Calculated properties

[vdW-DF3-opt2] Au (Im-3m): theoretical band gap = 0.0 eV [experimental value: Au (Fm-3m): band gap 0 eV (a metal, no gap)]
[GGA-PBEsol] SrMgO2 (P4/nmm), on the lattice of BaMgO2: theoretical band gap = 2.6 eV
[GW (G0W0@HSE06)] Cd2SrTeO6 (R-3, no. 148): theoretical band gap = 3.9 eV
[DFT-LDA] hafnium titanium nitride (HfTi2N) (Cmmm, no. 65): theoretical band gap = 0.0 eV
[WC] ZrNbSn (I4/mmm), +1% biaxial strain in the (110) plane: theoretical band gap = 0.0 eV
[GGA-PBEsol] Sn2TaNbO7 (Cm), +3% uniaxial strain along [001], other dimensions held: theoretical band gap = 1.7 eV
[HSEsol] ZnMg5S2Te4 (P3m1, no. 156): theoretical band gap = 2.4 eV
[HSE] intermetallic Mg3RhGa2 (Immm, no. 71), +1% [100] uniaxial strain (remark: doubtful: it relaxed to a cell whose proportions differ from the given one's by over 8%): theoretical band gap = 0.0 eV
[HSE03] HfMo2N (Cmmm), on the lattice of HfTi2N: theoretical band gap = 0.0 eV
[HSE] Mg3InGe8 (R-3m): theoretical band gap = 0.0 eV
[HISS] intermetallic TaZnGaAl (I-4m2, no. 119): theoretical band gap = 0.0 eV
[HISS] intermetallic Au3Cu5 (Cmmm, no. 65): theoretical band gap = 0.0 eV
[HSE] B2 PdMn (Pm-3m, no. 221) (remark: not the ground state): theoretical band gap = 0.0 eV [experimental value: PdMn (P4/mmm): band gap 0 eV (metallic, no gap)]
[HSE] intermetallic Sc2Pd3Pt (R-3m, no. 166), fixed Sc2Co3Pt cell: theoretical band gap = 0.0 eV
[HSE] TiTaN (P4/nmm): theoretical band gap = 0.0 eV
[HISS] intermetallic CaFe2Al3 (P4/mmm, no. 123): theoretical band gap = 0.0 eV